{"compound": "clean Co(0001) vs. amorphous SiO2 with 4.1 OH/nm²", "system": "initial uptake of trimethylaluminium with no inhibitor, at 10 Pa precursor", "method": "transition-state theory on rev-vdW-DF2//r²SCAN+rVV10 (no better than guessing on published processes)", "remark": "this method missed its lab check on sticking probabilities; first steps on ideal surfaces, not a film's selectivity; one patch of a glass that a learned potential made; the limits are for a further step that takes 1 s or no time; the slab has a lower form; this approach missed its lab check on selectivity; uptake on Co(0001) may be too high", "log10 uptake-rate ratio, Co(0001) over SiO2, at 250 °C (lower bound)": -2.3, "log10 uptake-rate ratio, Co(0001) over SiO2, at 350 °C (lower bound)": -4.7, "upper bound on log10 of the uptake-rate ratio, Co(0001) to SiO2, at 250 °C": 0.0, "upper bound on log10 of the uptake-rate ratio, Co(0001) to SiO2, at 350 °C": 0.0}